We ran AM05 on the (010) surface of AuZn5 (P21/m) (12.0 Å film) (remark: doubtful) and found that its density of states within about 0.2 eV of the Fermi level is 0.261 states/eV per atom.
We ran DFT (r2SCAN) on Li substituting for Mn in MnAlF5 (Cmcm) (1 in 6) and found that its lattice constant a is 3.569 Å, its lattice constant b is 9.751 Å, its lattice constant c is 9.437 Å, its mean distance from the doped site to its 6 nearest neighbours is 2.181 Å and its change in volume per atom is -2.524 %.
We ran hybrid DFT (HSE06) on the (11-20) surface of SrPdP (P-6m2) (10.2 Å film) and found that its work function is 3.59 eV.
When the (0 0 1) face of MgCo4Sn6 intermetallic (I-42m, #121) (4.7 Å thick film) is calculated with DFT (LDA) (remark: doubtful: it includes the strain energy of another functional's geometry), the surface energy is 1.53 J/m².
We ran PET-OMAD-S (machine-learned potential) on Mg2Pb3S3Se2 (R3m, #160) and found that its volume is 23.4 Å³ per atom.
When a neutral Sb vacancy in magnesium palladium antimonide (Mg3Pd4Sb) (R-3m, #166) (supercell of 32 atoms) is calculated with hybrid DFT (HSE06), the density of states within about 0.4 eV of the Fermi level is 0.296 states/eV per atom.
We ran DFT (LDA) on Li5Tl2 intermetallic (R-3m, #166) and found that its density of states within about 0.4 eV of the Fermi level is 0.355 states/eV per atom.
We ran DFT (r2SCAN) on platinum silicide (Pt8Si) (I4/mmm, #139) and found that its density is 19.58 g/cm³, its mean distance to the nearest neighbour is 2.694 Å, its lattice constant a is 8.274 Å, its lattice constant c is 3.936 Å and its mean distance from Pt to its 12 nearest neighbours is 2.773 Å.
We ran hybrid DFT (HSE06) on Sr3Bi2 intermetallic (R-3, #148) and found that its energy of formation is -1.06 eV per atom.
When Se substituting for Cu in stannite Cu2HgGeS4 (I-42m) (1 in 8) is calculated with DFT (r2SCAN) (remark: doubtful), the net spin moment of the cell is 0.333 μB and the largest spin moment on one atom is 0.095 μB.
We ran rVV10 on P at the Se position in hafnium tin selenide (HfSn2Se6) (R-3, #148) (sublattice concentration 1/24) and found that its substitution energy is 1.51 eV.
When La2Si2O7 (C2/m, #12) is calculated with DFT (r2SCAN), the lattice constant a is 7.269 Å, the lattice constant b is 9.492 Å and the lattice constant c is 4.772 Å.